DFT results

| Compound | Case | Functional | Remark | Binding energy ΔE$_{b}$ at E$_{F}$ − E$_{V}$(Si) = 0 (reference: H interstitial 5.5 Å into the Si, positive for a bound state) [eV] | Binding energy with respect to the hydrogen interstitial 5.5 Å deep in the silicon (positive when bound) for a Fermi level in the middle of the silicon band gap [eV] | Binding energy E$_{b}$ vs. H_i located 5.5 Å into the Si (E$_{F}$ at the Si CBM, positive = bound) [eV] |
|---|---|---|---|---|---|---|
| near-interfacial N_Si defect with H incorporated in Si$_{4}$O$_{5}$N$_{2}$-on-Si(001) | 7.3 Å into the Si from interface 1 | r2SCAN | one site in one model; the passivant doesn't stay bonded at the defect; not checked against measurements | 1.47 | 1.85 | 1.83 |